First-principles data

Sr-Ca-Zn compound SrCa<sub>2</sub>Zn (P4/mmm, tetragonal) | HSE12s | average DOS within approximately ±0.2 eV of the Fermi level 0.781 states/eV per atom | mean Fermi velocity ⟨v<sub>F</sub>⟩ 4.396 10⁵ m/s | Hill shear modulus 11.71 GPa | Young's modulus (Voigt–Reuss–Hill average) 29.15 GPa | c<sub>11</sub> 37.75 GPa | c<sub>12</sub> 6.93 GPa
ordered Mg<sub>0.5</sub>Zn<sub>0.5</sub>RbF<sub>3</sub> (Fm-3m, cubic) | DD-PBE0 | computed energy gap 11.40 eV